Calculated properties

compound, symmetry, system, method, remark, result, experiment
Ta2Pt9Al, P4/mmm, "neutral C interstitial, 24-atom cell", HISS, -, density of states N(E) averaged over approximately EF ± 0.4 eV 0.299 states/eV per atom, -
delta-Pd2Al3, -, "Hf at the Al position (HfAl) (6-fold site), 1/27 substitution", MS-PBEl, -, density of states N(E) averaged over approximately EF ± 0.4 eV 0.241 states/eV per atom, -
(010) Mg2La3Au3Sn surface, Amm2, 13.1 Å thick film, HSE, -, density of states N(E) averaged over approximately EF ± 0.2 eV 0.653 states/eV per atom, -
Sc3InAl2N6, Pm, "Sn at the Al position (SnAl) (site 2 of 2), 1/8 substitution", HSE, doubtful: the cell isn't fully relaxed, calculated maximum gap around the Fermi energy 2.201 eV; calculated E_gap (HOMO-LUMO) 0.000 eV, -
(110) LaPtAs surface, I4_1md, 4.5 Å thick film, r2SCAN+SOC, doubtful: it includes the strain energy of another functional's geometry, surface energy γ 1.04 J/m², -
TlCu3Se2, -, "(100) slab, approx. thickness 14 Å, Te instead of the outermost Se", optPBE-vdW, -, WF 3.97 eV, -
ZrCuGeAs, P4/nmm, "Ag substituting for Cu, 1 in 8", r²SCAN, -, lattice parameter a 3.722 Å; lattice parameter c 9.746 Å; average bond length at the dopant site (8 nearest neighbors) 2.651 Å; change in average atomic volume 1.404 %, -
LaYInGa, P4mm, "(110) surface, 10.4 Å film", GGA-PBEsol, -, WF 3.20 eV, -
ScSCl, Pmmn, "sheet, 2 layers", GGA-PBEsol, -, calculated minimum vertical band gap 2.009 eV, -
Nb3C2, R-3c, "neutral interstitial Nb (Nb_i), 40-atom supercell", GGA-PBEsol, -, density of states N(E) averaged over approximately EF ± 0.4 eV 0.427 states/eV per atom, -
VFe2Pt2, -, "(001) slab, film thickness ca. 8 Å, Miller indices {110} referred to the underlying tetragonal lattice", vdW-DF-C09, doubtful, WF 4.62 eV, -
(001) BiGaO3 surface, Pcca, 19.8 Å thick film, HSE, -, surface energy γ 1.37 J/m², -
SnGe12Si3, P3m1, "neutral vacant Ge site (VGe) (site 5 of 12), 64-atom simulation cell, with respect to the elemental phases", N12, doubtful: it includes the strain energy of another functional's geometry, energy of formation 2.29 eV, -
(110) Ir2InGa surface, P4/mmm, 8.4 Å thick film, r²SCAN, -, surface energy γ 1.66 J/m², -
(11-20) SrLaCu2As2 surface, P-3m1, 8.3 Å thick film, SG4, "doubtful: the average over energy may be far from the value at the Fermi level itself, and can even change the other way", density of states N(E) averaged over approximately EF ± 0.2 eV 0.383 states/eV per atom, -
CdSiP2 chalcopyrite, -, "Cu at the Si position (CuSi), 1/10 substitution", HSEsol, "doubtful: the moment doesn't fit the electron count, so bands are partly filled on this k-mesh", calculated maximum gap around the Fermi energy 1.335 eV; calculated E_gap (HOMO-LUMO) 0.000 eV; total magnetic moment per cell 0.750 Bohr magnetons; highest spin magnetic moment among all atomic sites 0.132 Bohr magnetons, "undoped CdSiP2 (chalcopyrite, I-42d): band gap 2.21 eV"